DFT results

Crystal	Symmetry	Method	Result
TiMnIrZn	F-43m, no. 216	r2SCAN	average Bader volume per Ti atom 9.7 Å^3; average Bader volume per Mn atom 12.5 Å^3; average Bader volume per Ir atom 23.0 Å^3; average Bader volume per Zn atom 12.3 Å^3
YHfCu2Sn2	P-3m1	r2SCAN	average Bader volume per Y atom 17.1 Å^3; average Bader volume per Hf atom 15.6 Å^3; average Bader volume per Cu atom 16.4 Å^3; average Bader volume per Sn atom 27.7 Å^3